First-principles data

According to HSE06, a Ti-for-Ga substitution in zinc-blende gallium arsenide [F-43m, #216] (charge -1, spin 1, about Td symmetry, nucleus: As with 4 Ga at 2.44 to 2.45 Å, 6.21 Å from the atom with the most spin, mean of 12 alike) has a C_Q(⁷⁵As) of -10.2 MHz, an EFG asymmetry parameter η of 0.19 and a site spin magnetisation (Voronoi-cell integration) of 0.002 electrons.